Calculated properties

1. monoclinic Sr4MgZnSb4 (#8): r²SCAN enthalpy of formation -1.1 eV/atom
2. monoclinic YTa3N6 (#11): r²SCAN enthalpy of formation -1.4 eV/atom
3. wadsleyite-type zinc silicate: HSE06 (remark: doubtful: it includes the strain energy of another functional's geometry) enthalpy of formation -2.1 eV/atom; vs experiment: Zn2SiO4 (R-3): formation enthalpy -1636.7 kJ/mol (298 K)
4. orthorhombic CdGePAs (#24): LDA (remark: doubtful: it includes the strain energy of another functional's geometry) enthalpy of formation -0.1 eV/atom
5. Ba3Pd2Ag7 (R-3m): AM05 (remark: doubtful: it includes the strain energy of another functional's geometry) enthalpy of formation -0.2 eV/atom
6. Sc5AgSe6S2 (R3m): N12 enthalpy of formation -1.4 eV/atom
7. monoclinic Hf4ZrS8Te2 (#12), 2D form, thickness 1 layer: r²SCAN (remark: doubtful: it includes the strain energy of another functional's geometry) enthalpy of formation -1.6 eV/atom
8. monoclinic Fe2Co5NiPd4 (#8): HSE06 (remark: doubtful: it includes the strain energy of another functional's geometry) enthalpy of formation -0.2 eV/atom
9. monoclinic MgCd3HgSeTe4 (#8): LDA (remark: doubtful: it includes the strain energy of another functional's geometry) enthalpy of formation -0.4 eV/atom
10. tetragonal RhAl8 (#139): HSE06 (remark: doubtful: it includes the strain energy of another functional's geometry) enthalpy of formation -0.3 eV/atom
11. monoclinic TaNbMoP3 (#8): r²SCAN enthalpy of formation -0.9 eV/atom
12. tetragonal In2Al3Sb5 (#119): r2SCAN+SOC (remark: doubtful: it includes the strain energy of another functional's geometry) enthalpy of formation -0.2 eV/atom
13. PtPd2Ge4 (R-3m): GAM (remark: doubtful: it includes the strain energy of another functional's geometry) enthalpy of formation -0.2 eV/atom
14. rhombohedral SrCa8Bi6 (#148): HSE06 (remark: doubtful: it includes the strain energy of another functional's geometry) enthalpy of formation -1.0 eV/atom
15. tetragonal AgZn2Ga (#123): LDA (remark: doubtful: it includes the strain energy of another functional's geometry) enthalpy of formation 0.0 eV/atom
16. orthorhombic KCd2F5 (#71): r²SCAN enthalpy of formation -2.6 eV/atom
17. monoclinic Y3Cu2Pd2Ga4 (#8): PBEsol enthalpy of formation -0.7 eV/atom
18. rhombohedral Hf3Ti4C7 (#166): BEEF-vdW (remark: doubtful: it includes the strain energy of another functional's geometry) enthalpy of formation -0.9 eV/atom
19. tetragonal La2BiSbO8 (#82): mBEEF (remark: doubtful: it includes the strain energy of another functional's geometry) enthalpy of formation -2.4 eV/atom
20. monoclinic Al3InSe4 (#8): rev-vdW-DF2 enthalpy of formation -0.7 eV/atom
21. hexagonal La3Pt2NiIn3 (#189): PBEsol enthalpy of formation -0.8 eV/atom
22. trigonal potassium hexachloroniobate(IV) (#164): LDA (remark: doubtful: it includes the strain energy of another functional's geometry) enthalpy of formation -1.8 eV/atom; vs experiment: K2NbCl6 (Fm-3m): formation enthalpy -1594 kJ/mol
23. orthorhombic WHg2TlF6 (#71): r2SCAN+SOC enthalpy of formation -2.0 eV/atom
24. orthorhombic Sc5PBi2As2 (#44): GAM (remark: doubtful: it includes the strain energy of another functional's geometry) enthalpy of formation -0.5 eV/atom
25. orthorhombic Mg8SbAs3N2 (#38): PBEsol enthalpy of formation -0.6 eV/atom
26. tetragonal Ti4CrWGa4 (#83): TPSS (remark: doubtful: it includes the strain energy of another functional's geometry) enthalpy of formation -0.3 eV/atom
27. monoclinic PdSnSe4 (#14): r²SCAN (remark: doubtful: it includes the strain energy of another functional's geometry) enthalpy of formation -0.2 eV/atom
28. tetragonal YCu4Zn2 (#139): PET-MAD-S 1.6 (machine-learned potential) enthalpy of formation -0.2 eV/atom
29. rhombohedral Hf3Zr2Nb2N7 (#160): PBEsol enthalpy of formation -1.7 eV/atom
30. tetragonal Ti4Co5Cu (#123): PET-OMat-S (machine-learned potential) enthalpy of formation -0.3 eV/atom
31. hexagonal CaMgCu (#189): vdW-DF3-opt1 (remark: doubtful: it includes the strain energy of another functional's geometry) enthalpy of formation -0.2 eV/atom
32. trigonal Ti2CoNi2Si4 (#156): SevenNet-0 (machine-learned potential) enthalpy of formation -0.6 eV/atom